First-principles data

According to DFT-r2SCAN, the Σ9 (771)/($\bar{5}$$\bar{5}$7) asymmetrical [1$\bar{1}$0] tilt grain boundary in fcc gold (remark: a lower structure may exist; may depend on the cell's size) has a minimum Au-Au internuclear distance of 2.78 angstrom.